Computed values

compound & space group & case & theory & remark & result \\
\hline
LiNbO3-type zinc metastannate & - & - & rigid-ion Morse (force field) & - & elastic constant C44 97.86 GPa; Poisson's ratio (Hill average) 0.270; longitudinal speed of sound in a polycrystal 6.665 km/s; transverse speed of sound in a polycrystal 3.741 km/s; elastic Debye temperature 556.9 K \\
Rb2Au2SeTe & Amm2 & - & HSE06 hybrid DFT & doubtful: the cells may differ in a second way, such as a distortion that only some of them made, so their differences needn't come from the stated change & calculated band gap 2.58 eV \\
Y2AuZn7 & C222 & In_Zn (site 2 of 5), 1 of 21 replaced & SG4 & doubtful: it includes the strain energy of another functional's geometry & substitution energy -0.11 eV \\
MnFe2Ni3 & Amm2 & - & PET-OMat-S (machine-learned potential) & without LO-TO splitting & highest zone-center phonon frequency 287 cm⁻¹ \\
TaSi7C8 & Cm & - & WC & - & density of states within about 0.4 eV of the Fermi level 0.165 states/eV per atom \\
Sc2ZrAl5(100) surface & I4/mmm & 10.2-Å-thick slab & mBEEF & doubtful: it includes the strain energy of another functional's geometry & surface energy 1.33 J/m² \\
HfPtPd2 & P4/mmm & V_Hf (q = 0), pure-element reservoirs, 32-atom supercell & optPBE-vdW & doubtful: it includes the strain energy of another functional's geometry & formation energy 3.52 eV \\
YPtAg2 & I4/mmm & In_Ag, 1 of 18 replaced & HSE06 hybrid DFT & - & substitution energy -0.03 eV \\